- gas-phase reaction BHMe2 → BMe2 + H: a collision-limit estimate on ωB97M(2)//PBE0-D3(BJ) (remark: not checked against measurements) upper-limit estimate of log10(k∞ / s⁻¹) at T = 200 °C -31.3, upper-limit estimate of log10(k∞ / s⁻¹) at T = 300 °C -22.8, upper-limit estimate of log10(k∞ / s⁻¹) at T = 400 °C -16.9
- gas-phase reaction Ir(Me-amd)(C2H4)2 → Ir(Me-amd)(C2H4) + C2H4, Me-amd: N,N'-dimethylacetamidinato: a collision-limit estimate on PBE0-D3(BJ) (remark: not checked against measurements) upper-limit estimate of log10(k∞ / s⁻¹) at T = 200 °C -4.5, upper-limit estimate of log10(k∞ / s⁻¹) at T = 300 °C -0.5, upper-limit estimate of log10(k∞ / s⁻¹) at T = 400 °C 2.4
- the gas-phase reaction InCl3(OH2) → InCl3 + H2O: a collision-limit estimate on PBE0-D3(BJ) (remark: not checked against measurements) upper-limit estimate of log10(k∞ / s⁻¹) at T = 200 °C 8.1, upper-limit estimate of log10(k∞ / s⁻¹) at T = 300 °C 9.5, upper-limit estimate of log10(k∞ / s⁻¹) at T = 400 °C 10.5
- gas-phase reaction Fe(OAc)3 → Fe(OAc)2 + OAc: a collision-limit estimate on PBE0-D3(BJ) (remark: not checked against measurements) upper-limit estimate of log10(k∞ / s⁻¹) at T = 200 °C -10.0, upper-limit estimate of log10(k∞ / s⁻¹) at T = 300 °C -4.8, upper-limit estimate of log10(k∞ / s⁻¹) at T = 400 °C -1.2
- gas-phase reaction Te(iPr)Cl → TeCl + iPr: a collision-limit estimate on r2SCAN-D4//PBE0-D3(BJ) (remark: not checked against measurements; spin-orbit coupling is treated only roughly) upper-limit estimate of log10(k∞ / s⁻¹) at T = 200 °C -1.7, upper-limit estimate of log10(k∞ / s⁻¹) at T = 300 °C 1.8, upper-limit estimate of log10(k∞ / s⁻¹) at T = 400 °C 4.3
- gas-phase reaction Mn(Me-amd)2 → Mn(Me-amd) + Me-amd, Me-amd: N,N'-dimethylacetamidinato: a collision-limit estimate on ωB97M-V//PBE0-D3(BJ) (remark: not checked against measurements) upper-limit estimate of log10(k∞ / s⁻¹) at T = 200 °C -23.0, upper-limit estimate of log10(k∞ / s⁻¹) at T = 300 °C -15.5, upper-limit estimate of log10(k∞ / s⁻¹) at T = 400 °C -10.3
- gas-phase reaction GaH3(NHMe2) → GaH3 + HNMe2: a collision-limit estimate on r2SCAN-D4//PBE0-D3(BJ) (remark: not checked against measurements) upper-limit estimate of log10(k∞ / s⁻¹) at T = 200 °C 5.3, upper-limit estimate of log10(k∞ / s⁻¹) at T = 300 °C 7.4, upper-limit estimate of log10(k∞ / s⁻¹) at T = 400 °C 8.8
- gas-phase reaction AsH2Cl → AsH2 + Cl: a collision-limit estimate on ωB97M-V//PBE0-D3(BJ) (remark: not checked against measurements) upper-limit estimate of log10(k∞ / s⁻¹) at T = 200 °C -17.6, upper-limit estimate of log10(k∞ / s⁻¹) at T = 300 °C -11.7, upper-limit estimate of log10(k∞ / s⁻¹) at T = 400 °C -7.6
- gas-phase reaction [GaMe2(SH)]2 → 2 GaMe2(SH): a collision-limit estimate on ωB97M-V//PBE0-D3(BJ) (remark: not checked against measurements) upper-limit estimate of log10(k∞ / s⁻¹) at T = 200 °C 7.4, upper-limit estimate of log10(k∞ / s⁻¹) at T = 300 °C 9.6, upper-limit estimate of log10(k∞ / s⁻¹) at T = 400 °C 11.1
- gas-phase reaction [Sr(OiPr)2]2 → 2 Sr(OiPr)2: a collision-limit estimate on r2SCAN-D4//PBE0-D3(BJ) (remark: not checked against measurements) upper-limit estimate of log10(k∞ / s⁻¹) at T = 200 °C -6.2, upper-limit estimate of log10(k∞ / s⁻¹) at T = 300 °C -1.3, upper-limit estimate of log10(k∞ / s⁻¹) at T = 400 °C 2.1
- gas-phase reaction Hf(SiH3)(NMe2)3 → Hf(SiH3)(NMe2)2 + NMe2: a collision-limit estimate on CCSD(T)//PBE0-D3(BJ) (remark: not checked against measurements) upper-limit estimate of log10(k∞ / s⁻¹) at T = 200 °C -26.6, upper-limit estimate of log10(k∞ / s⁻¹) at T = 300 °C -18.3, upper-limit estimate of log10(k∞ / s⁻¹) at T = 400 °C -12.5
- gas-phase reaction Y(dmamp)3 → Y(dmamp)2 + dmamp, dmamp: 1-dimethylamino-2-methyl-2-propoxo: a collision-limit estimate on r2SCAN-D4//PBE0-D3(BJ) (remark: not checked against measurements; the functionals disagree widely) upper-limit estimate of log10(k∞ / s⁻¹) at T = 200 °C -31.7, upper-limit estimate of log10(k∞ / s⁻¹) at T = 300 °C -22.3, upper-limit estimate of log10(k∞ / s⁻¹) at T = 400 °C -15.8
- gas-phase reaction NbCl5(NH2Me) → NbCl5 + MeNH2: a collision-limit estimate on r2SCAN-D4//PBE0-D3(BJ) (remark: not checked against measurements) upper-limit estimate of log10(k∞ / s⁻¹) at T = 200 °C 5.4, upper-limit estimate of log10(k∞ / s⁻¹) at T = 300 °C 7.6, upper-limit estimate of log10(k∞ / s⁻¹) at T = 400 °C 9.1
- gas-phase reaction Zr(OMe)3(OiPr) → Zr(OMe)2(OiPr) + OMe: a collision-limit estimate on PBE0-D3(BJ) (remark: not checked against measurements) upper-limit estimate of log10(k∞ / s⁻¹) at T = 200 °C -29.8, upper-limit estimate of log10(k∞ / s⁻¹) at T = 300 °C -21.1, upper-limit estimate of log10(k∞ / s⁻¹) at T = 400 °C -15.0
- the gas-phase reaction SiMe3(SiH3) → SiMe2(SiH3) + Me: a collision-limit estimate on ωB97M-V//PBE0-D3(BJ) (remark: not checked against measurements) upper-limit estimate of log10(k∞ / s⁻¹) at T = 200 °C -22.5, upper-limit estimate of log10(k∞ / s⁻¹) at T = 300 °C -15.3, upper-limit estimate of log10(k∞ / s⁻¹) at T = 400 °C -10.2
- gas-phase reaction InH2(OMe) → InH2 + OMe: a collision-limit estimate on ωB97M-V//PBE0-D3(BJ) (remark: not checked against measurements) upper-limit estimate of log10(k∞ / s⁻¹) at T = 200 °C -17.8, upper-limit estimate of log10(k∞ / s⁻¹) at T = 300 °C -11.6, upper-limit estimate of log10(k∞ / s⁻¹) at T = 400 °C -7.3